First-principles data

[RPBE on r²SCAN+rVV10 geometries] zero-bias MIM junction of FE Hf0.5Zr0.5O2(001) (Pca2_1) with Mo(110) on both sides, 8 cation planes thick, ordered alloy, bcc Mo strained to fit the film, abrupt single-domain model, polarization counted from cubic fluorite, with 1/6 O added for each outermost cation at its top interface, at the bottom electrode (remark: the same calculation in r2SCAN+rVV10 missed its lab check; includes any change in the interface's bonding): ΔφBn on switching P from pointing toward the electrode to pointing away from it = -0.03 eV